| formula | symmetry | theory | density ρ [g/cc] | average nearest-neighbour interatomic distance [Å] | a [Å] | lattice parameter c [Å] | mean interatomic distance between tantalum and its 6 nearest neighbouring atoms [Å] | mean interatomic distance between niobium and its 6 nearest neighbouring atoms [Å] |
|---|---|---|---|---|---|---|---|---|
| Ba3TaNbCrO9 | P3m1 | r2SCAN | 7.338 | 2.172 | 5.728 | 7.023 | 2.010 | 2.041 |